Computed values

With DFT-PBEsol, we obtain for ordered Zr0.2Ti0.8N (001) (I4/m, tetragonal) (8.6 Å slab) an average distance from each atom to its closest neighbor of 2.034 Å, a slab thickness d between the centres of the outermost atoms of 6.574 Å and a minimum nearest-neighbour distance of 1.965 Å.
Calculations on Co2AlSi2 (10-10) (P-3m1, trigonal) (10.2 Å slab) with DFT-PBE yield an average distance from each atom to its closest neighbor of 2.286 Å, a slab thickness d between the centres of the outermost atoms of 8.984 Å and a minimum nearest-neighbour distance of 2.265 Å.
With DFT-PBEsol, we obtain for β-NiAs2 (100) (11.8 Å slab) an average distance from each atom to its closest neighbor of 2.295 Å, a slab thickness d between the centres of the outermost atoms of 11.25 Å and a minimum nearest-neighbour distance of 2.246 Å.
Calculations on D022 NbNi3 (100) (3.6 Å slab) with DFT-PBEsol yield an average distance from each atom to its closest neighbor of 2.416 Å, a slab thickness d between the centres of the outermost atoms of 1.690 Å and a minimum nearest-neighbour distance of 2.406 Å.
With DFT-PBEsol, we obtain for zinc-blende InP (110) (F-43m, cubic) (8.3 Å slab) an average distance from each atom to its closest neighbor of 2.522 Å, a slab thickness d between the centres of the outermost atoms of 6.728 Å and a minimum nearest-neighbour distance of 2.511 Å.
With DFT-PBEsol, we obtain for the (11-20) surface of RbCd4As3 (R-3m) (11.2 Å film) an average distance from each atom to its closest neighbor of 2.755 Å, a slab thickness d between the centres of the outermost atoms of 9.500 Å and a minimum nearest-neighbour distance of 2.571 Å.
With DFT-PBEsol, we obtain for TlVO3 (010) (Pbcm, orthorhombic) (11.0 Å slab) an average distance from each atom to its closest neighbor of 1.876 Å, a slab thickness d between the centres of the outermost atoms of 10.29 Å and a minimum nearest-neighbour distance of 1.607 Å.
Calculations on a sheet of Cr2BrCl5 with DFT-PBEsol yield an average distance from each atom to its closest neighbor of 2.342 Å, a thickness d from the bottommost to the topmost atom of 2.794 Å, a lattice constant a of 5.946 Å, a unit-cell parameter b of 10.44 Å, an average distance between Cl and its 2 nearest neighbours of 2.326 Å and an average distance between Br and its 2 nearest neighbours of 2.467 Å.
With DFT-PBE, we obtain for MnFeCo2 (010) (Immm, orthorhombic) (8.1 Å slab) an average distance from each atom to its closest neighbor of 2.424 Å, a slab thickness d between the centres of the outermost atoms of 6.507 Å and a minimum nearest-neighbour distance of 2.378 Å.
Calculations on a 2D sheet of Ge2SiH (bromine replacing the outermost hydrogen) with DFT-PBEsol yield an average distance from each atom to its closest neighbor of 2.338 Å, a thickness d from the bottommost to the topmost atom of 11.85 Å and a minimum distance d_min from a substitution site to any atom in the rest of the slab of 2.221 Å.
Calculations on PdTeSe (010) (P2_1/c, monoclinic) (12.8 Å slab) with DFT-PBE yield an average distance from each atom to its closest neighbor of 2.597 Å, a slab thickness d between the centres of the outermost atoms of 11.38 Å and a minimum nearest-neighbour distance of 2.416 Å.
With DFT-PBEsol, we obtain for CsCl-type NiAl (110) (12.1 Å slab) an average distance from each atom to its closest neighbor of 2.446 Å, a slab thickness d between the centres of the outermost atoms of 10.29 Å and a minimum nearest-neighbour distance of 2.386 Å.
With DFT-PBE, we obtain for PdNiSi2 (010) (P2_1/m, monoclinic) (3.4 Å slab) an average distance from each atom to its closest neighbor of 2.229 Å, a slab thickness d between the centres of the outermost atoms of 1.510 Å and a minimum nearest-neighbour distance of 2.187 Å.
Calculations on ordered In0.5Ga0.5TlSe2 (110) (P2/m, monoclinic) (6.8 Å slab) with DFT-PBEsol yield an average distance from each atom to its closest neighbor of 2.631 Å, a slab thickness d between the centres of the outermost atoms of 6.093 Å and a minimum nearest-neighbour distance of 2.424 Å.
With DFT-PBEsol, we obtain for NbCrC (100) (P4/nmm, tetragonal) (6.2 Å slab) an average distance from each atom to its closest neighbor of 1.998 Å, a slab thickness d between the centres of the outermost atoms of 4.599 Å and a minimum nearest-neighbour distance of 1.884 Å.
Calculations on HfTa3 (010) (Cmmm, orthorhombic) (11.8 Å slab) with DFT-PBEsol yield an average distance from each atom to its closest neighbor of 2.818 Å, a slab thickness d between the centres of the outermost atoms of 10.16 Å and a minimum nearest-neighbour distance of 2.740 Å.
Calculations on the (001) surface of B20 NiSi (P213) (6.7 Å film) with DFT-r2SCAN yield an average distance from each atom to its closest neighbor of 2.299 Å, a slab thickness d between the centres of the outermost atoms of 5.295 Å and a minimum nearest-neighbour distance of 2.268 Å.
Calculations on Co3Al8 (100) (C2/m, monoclinic) (4.0 Å slab) with DFT (LDA) yield an average distance from each atom to its closest neighbor of 2.352 Å, a slab thickness d between the centres of the outermost atoms of 2.904 Å and a minimum nearest-neighbour distance of 2.266 Å.
With DFT-PBEsol, we obtain for PtPdGe2 (010) (Pmc2_1, orthorhombic) (12.3 Å slab) an average distance from each atom to its closest neighbor of 2.465 Å, a slab thickness d between the centres of the outermost atoms of 10.95 Å and a minimum nearest-neighbour distance of 2.430 Å.
With DFT-PBE, we obtain for PdAuSn2 (11-20) (P-3m1, trigonal) (6.4 Å slab) an average distance from each atom to its closest neighbor of 2.730 Å, a slab thickness d between the centres of the outermost atoms of 4.123 Å and a minimum nearest-neighbour distance of 2.670 Å.
With DFT-PBE, we obtain for the (001) surface of Ru (Fm-3m) (15.2 Å film) an average distance from each atom to its closest neighbor of 2.621 Å, a slab thickness d between the centres of the outermost atoms of 13.16 Å and a minimum nearest-neighbour distance of 2.599 Å.
With DFT-PBEsol, we obtain for Mo2Re (100) (Fmmm, orthorhombic) (4.7 Å slab) an average distance from each atom to its closest neighbor of 2.544 Å, a slab thickness d between the centres of the outermost atoms of 2.930 Å and a minimum nearest-neighbour distance of 2.490 Å.
With DFT-PBE, we obtain for ZnBi (010) (Pbca, orthorhombic) (8.1 Å slab) an average distance from each atom to its closest neighbor of 2.742 Å, a slab thickness d between the centres of the outermost atoms of 5.806 Å and a minimum nearest-neighbour distance of 2.675 Å.
Calculations on a sheet of PbSb2Te4 (R-3m) (2 layers) with r2SCAN+rVV10 yield an average distance from each atom to its closest neighbor of 3.087 Å, a thickness d from the bottommost to the topmost atom of 25.38 Å and a mean layer spacing of 14.19 Å.
With DFT-PBE, we obtain for a (010) film of Ga3Sn (about 8 Å thick (on the ordered crystal's own axes), with Pb for the outermost Sn) an average distance from each atom to its closest neighbor of 2.611 Å, a thickness d from the bottommost to the topmost atom of 5.485 Å and a minimum distance d_min from a substitution site to any atom in the rest of the slab of 2.760 Å.
Calculations on the (010) surface of HfTiO4 (Pc) (10.5 Å film) with DFT-PBEsol (remark: doubtful: the cells may differ in a second way, such as a distortion that only some of them made, so their differences needn't come from the stated change) yield an average distance from each atom to its closest neighbor of 1.895 Å and a minimum nearest-neighbour distance of 1.824 Å.
Calculations on the (010) surface of InAl3As4 (Cm) (4.1 Å film) with DFT-PBEsol yield an average distance from each atom to its closest neighbor of 2.429 Å, a slab thickness d between the centres of the outermost atoms of 2.698 Å and a minimum nearest-neighbour distance of 2.399 Å.
With PBE+D3(BJ), we obtain for a 2D sheet of ZrSnSe2Te2 (P2/m, monoclinic) (1 layer thick) an average distance from each atom to its closest neighbor of 2.791 Å, a thickness d from the bottommost to the topmost atom of 3.733 Å, a lattice constant a of 3.801 Å and a unit-cell parameter b of 6.988 Å.
Calculations on the (11-20) surface of CoPd (P-6m2) (5.3 Å film) with DFT-PBEsol yield an average distance from each atom to its closest neighbor of 2.406 Å, a slab thickness d between the centres of the outermost atoms of 4.111 Å and a minimum nearest-neighbour distance of 2.306 Å.
With DFT-PBE, we obtain for the (010) surface of WMo3 (Cmmm) (6.7 Å film) an average distance from each atom to its closest neighbor of 2.678 Å, a slab thickness d between the centres of the outermost atoms of 4.346 Å and a minimum nearest-neighbour distance of 2.667 Å.
With DFT-r2SCAN, we obtain for the (100) surface of Ga5P2As3 (Imm2) (7.9 Å film) an average distance from each atom to its closest neighbor of 2.366 Å, a slab thickness d between the centres of the outermost atoms of 6.532 Å and a minimum nearest-neighbour distance of 2.320 Å.
With PBE+D3(BJ), we obtain for a sheet of ZrAsBr (P3m1) (1 layer) an average distance from each atom to its closest neighbor of 2.690 Å, a thickness d from the bottommost to the topmost atom of 3.282 Å and a lattice constant a of 3.779 Å.